Simulation summary

According to PBEsol+DMFT, a free-standing 2D crystal of TiSe₂ (R3̄m) (1 layer) has a highest long-lived on-site d-electron moment in the paramagnetic (PM) phase of 0.066 μB, a largest equal-time local magnetic moment of any d shell of 1.462 μB and a mass enhancement m*/m of 1.107. At the PBEsol+DMFT level, gold on the platinum site (next to 8 Pt and 4 V) in TiVPt₆ (P4/mmm) (1 in 24) shows a highest long-lived on-site d-electron moment in the paramagnetic (PM) phase of 1.739 μB and a largest equal-time local magnetic moment of any d shell of 2.387 μB. According to PBEsol+DMFT, Mn substituting for Ta in Ta2O5 (Pmmn) (12.5% Mn) has a highest long-lived on-site d-electron moment in the paramagnetic (PM) phase of 2.383 μB and a largest equal-time local magnetic moment of any d shell of 2.754 μB. At the PBEsol+DMFT level, MgCu₂Zn₃O₆ (P31m) shows a highest long-lived on-site d-electron moment in the paramagnetic (PM) phase of 0.949 μB and a largest equal-time local magnetic moment of any d shell of 0.978 μB. At the PBEsol+DMFT level, Ir₅Co₄ (I4/mmm) (remark: not the ground state) shows a highest long-lived on-site d-electron moment in the paramagnetic (PM) phase of 0.544 μB and a largest equal-time local magnetic moment of any d shell of 1.591 μB. According to PBEsol+DMFT, Ir substituting for Fe in hcp Fe (P63/mmc) (1 in 36) has a highest long-lived on-site d-electron moment in the paramagnetic (PM) phase of 0.368 μB and a largest equal-time local magnetic moment of any d shell of 1.870 μB. At the PBEsol+DMFT level, copper on the cobalt site in Mg₂RuCoSb₂ (C2/c) (1 in 4) shows a highest long-lived on-site d-electron moment in the paramagnetic (PM) phase of 0.476 μB and a largest equal-time local magnetic moment of any d shell of 1.405 μB. At the PBEsol+DMFT level, CsNiC₃N₃S₃ (P2₁/c) shows a highest long-lived on-site d-electron moment in the paramagnetic (PM) phase of 1.796 μB and a largest equal-time local magnetic moment of any d shell of 1.865 μB. According to PBEsol+DMFT, aluminum on the copper site (site 2 of 2) in CuTa₂O₆ (Immm) (1 in 4) has a highest long-lived on-site d-electron moment in the paramagnetic (PM) phase of 0.887 μB and a largest equal-time local magnetic moment of any d shell of 0.963 μB. At the PBEsol+DMFT level, the (101̄0) face of NiCu₂ (P3̄m1) (10.8 Å film) shows a highest long-lived on-site d-electron moment in the paramagnetic (PM) phase of 0.347 μB, a largest equal-time local magnetic moment of any d shell of 1.003 μB and a mass enhancement m*/m of 1.961. At the PBEsol+DMFT level, ZrMnPt2 (I4/mmm) shows a highest long-lived on-site d-electron moment in the paramagnetic (PM) phase of 3.630 μB and a largest equal-time local magnetic moment of any d shell of 3.763 μB. According to PBEsol+DMFT, carbon on the nitrogen site (site 1 of 8) in W₅Cr₃N₈ (P3m1) (4.17% C) has a highest long-lived on-site d-electron moment in the paramagnetic (PM) phase of 1.970 μB and a largest equal-time local magnetic moment of any d shell of 2.517 μB. At the PBEsol+DMFT level, ScRh₂Si₂ (I4/mmm) shows a highest long-lived on-site d-electron moment in the paramagnetic (PM) phase of 0.000 μB, a largest equal-time local magnetic moment of any d shell of 1.165 μB and a mass enhancement m*/m of 1.036. According to PBEsol+DMFT, NaFeP (P4/nmm) has a highest long-lived on-site d-electron moment in the paramagnetic (PM) phase of 0.207 μB, a largest equal-time local magnetic moment of any d shell of 1.712 μB and a mass enhancement m*/m of 1.373. At the PBEsol+DMFT level, V₂Mn₃Al (P4/mmm) shows a highest long-lived on-site d-electron moment in the paramagnetic (PM) phase of 0.561 μB and a largest equal-time local magnetic moment of any d shell of 1.984 μB. At the PBEsol+DMFT level, the (110) face of RuPt₂Ni₂Al₅ (P4mm) (6.4 Å film) shows a highest long-lived on-site d-electron moment in the paramagnetic (PM) phase of 0.104 μB, a largest equal-time local magnetic moment of any d shell of 1.413 μB and a mass enhancement m*/m of 1.146. According to PBEsol+DMFT, the (010) surface of Ag2NiGaF8 (Cmmm) (3.7 Å film) has a highest long-lived on-site d-electron moment in the paramagnetic (PM) phase of 1.893 μB and a largest equal-time local magnetic moment of any d shell of 1.922 μB. According to PBEsol+DMFT, MoZnInF₆ (P312) has a highest long-lived on-site d-electron moment in the paramagnetic (PM) phase of 2.873 μB and a largest equal-time local magnetic moment of any d shell of 2.968 μB. According to PBEsol+DMFT, VNbO4 (I41/a) has a highest long-lived on-site d-electron moment in the paramagnetic (PM) phase of 1.940 μB and a largest equal-time local magnetic moment of any d shell of 2.147 μB. At the PBEsol+DMFT level, a neutral scandium vacancy in ScTi₂Co₃ (P4/mmm) (24-atom cell) shows a highest long-lived on-site d-electron moment in the paramagnetic (PM) phase of 0.408 μB and a largest equal-time local magnetic moment of any d shell of 1.619 μB. According to PBEsol+DMFT, germanium on the silicon site (site 1 of 3) in Co₂Ni₃Si₁₀ (I4/mmm) (10% Ge) has a highest long-lived on-site d-electron moment in the paramagnetic (PM) phase of 0.040 μB and a largest equal-time local magnetic moment of any d shell of 1.288 μB. At the PBEsol+DMFT level, hexagonal perovskite NaBa₃Ru₂O₉ (remark: not the ground state) shows a highest long-lived on-site d-electron moment in the paramagnetic (PM) phase of 1.699 μB and a largest equal-time local magnetic moment of any d shell of 2.250 μB. According to PBEsol+DMFT, the (111) face of Ni₈N (Fm3̄m) (8.2 Å film) has a highest long-lived on-site d-electron moment in the paramagnetic (PM) phase of 0.751 μB, a largest equal-time local magnetic moment of any d shell of 1.068 μB and a mass enhancement m*/m of 2.720. According to PBEsol+DMFT, Hf3TiC4 (Cmce) has a highest long-lived on-site d-electron moment in the paramagnetic (PM) phase of 0.000 μB, a largest equal-time local magnetic moment of any d shell of 1.458 μB and a mass enhancement m*/m of 1.021.